Formula, Space group, System, Theory, Principal ¹⁷O hyperfine value (smallest in size) [MHz], Principal ¹⁷O hyperfine value (middle in size) [MHz], Principal ¹⁷O hyperfine value (largest in size) [MHz], Core-polarization part of the isotropic ¹⁷O hyperfine coupling [MHz]
corundum (Al2O3), -, "C–Y complex (C_O–Y_Al), charge 0, spin 1, about C1 symmetry, nucleus: O with 4 Al at 1.85 to 1.99 Å, 2.63 Å from the atom with the most spin", hybrid DFT (HSE06), -6.67, -6.88, -19.3, 3.13
monoclinic HfO2, "P21/c, no. 14", "W–H complex (W_Hf–H_i), charge -1, spin 1, about C1 symmetry, nucleus: O with 3 Hf at 2.07 to 2.16 Å and 1 W at 2.67 Å, 2.67 Å from the atom with the most spin", hybrid DFT (HSE06), -16.7, -17.6, -26.4, 2.40
HfZrO4, "Pc, no. 7", "Sc–vacancy complex (Sc_Hf–V_O), polar orthorhombic phase, Hf and Zr in alternate (001) planes, charge +2, spin 1/2, on the O site with 2 Hf and 1 Zr at a mean 2.11 Å, about C1 symmetry, nucleus: O with 1 Hf at 2.09 Å and 2 Zr at 2.10 to 2.16 Å, 2.6 Å from the atom with the most spin", hybrid DFT (HSE06), -0.52, -0.75, -19.2, 4.92
baddeleyite (ZrO2), -, "Nb–Sr complex (Nb_Zr–Sr_Zr), charge -2, spin 1/2, about C1 symmetry, nucleus: O with 1 Nb at 2.04 Å and 2 Zr at 2.08 to 2.14 Å, 2.04 Å from the atom with the most spin", hybrid DFT (HSE06), -3.94, 6.07, 7.78, 1.08